Computed values

Formula & Space group & Functional & Volume per atom [Å^3/atom] \\
\hline
orthorhombic Fr$_{2}$TeS$_{2}$ & #36 & PBEsol & 35.7 \\
monoclinic Ga$_{2}$Si$_{2}$O$_{7}$ & #12 & SevenNet-l3i5 (machine-learned potential) & 10.7 \\
cubic PtBiS & #198 & PET-MAD-S 1.6 (machine-learned potential) & 21.4 \\
tetragonal Rb$_{2}$OsO$_{4}$ & #121 & HSE06 & 25.8 \\
CdGeAsP & I212121 & PBEsol & 23.5 \\
rhombohedral RuIr$_{4}$ & #166 & r²SCAN & 14.1 \\
tetragonal Ti$_{8}$Mn$_{2}$Co$_{5}$Rh & #139 & PET-OMat-S (machine-learned potential) & 13.4 \\
hexagonal DyAgSi & #189 & r²SCAN & 20.1 \\
hexagonal Ti$_{3}$Cu$_{2}$Pb$_{3}$ & #189 & HISS & 18.7 \\
tetragonal V$_{2}$PdAuNi$_{8}$ & #115 & PET-OMat-S (machine-learned potential) & 12.1 \\
tetragonal Nb$_{5}$Cr$_{4}$Fe & #123 & r2SCAN+rVV10 & 14.7 \\
triclinic La$_{2}$PtAuGe$_{4}$ & #2 & PBEsol & 21.1 \\